At the r2SCAN on r2SCAN+rVV10 geometries level, a surface Ru atom (bonded to 6 Al and 4 Ru, and to 2 O and Ru of the adsorbate; 0.1 Å above the adsorbate-free surface's top heavy atom; one of 2 alike) beside intact adsorbed RuO4 on clean RuAl(110) surface (coverage 1.00 per nm²) (remark: partly dissociated, with a bond stretched by over 18%; at best metastable, as a reacted form is lower) shows a Bader charge of Ru (ground state) of -0.77 e and a Bader charge of Ru (with the core hole, counting its charge) of -0.80 e. At the r2SCAN on r2SCAN+rVV10 geometries level, a Ru atom (in C10H9Ru; bonded to 10 C) of the adsorbed product of the step RuCp2 → C10H9Ru* + H* (RuCp2 dissociates at a C-H bond of a ring) on bare Ru(0001) (coverage 0.99 per nm²) (remark: the product may have lower forms) shows a Bader charge of Ru (ground state) of 0.65 e, a Bader charge of Ru (with the core hole, counting its charge) of 0.38 e and an adsorbate's gain of Bader electrons with the core hole (which overstates the charge transfer) of 0.71.